First-principles data

compound	system	theory	ECN of Y	average bond length l_av of Y [Å]	ECN of Zr	average bond length l_av of Zr [Å]	ECN of O	average bond length l_av of O [Å]
Y-doped antipolar orthorhombic Pbca ZrO2 with 12.5% Y on the cation sites and 3.12% charge-compensating O vacancies on the O sites	ε_xx = ε_yy = 0% referred to the polar phase's (001) plane, this phase's own lowest-energy orientation, one SQS realization, Zr28Y4O62	r2SCAN+rVV10	6.7	2.284	6.6	2.140	3.4	2.151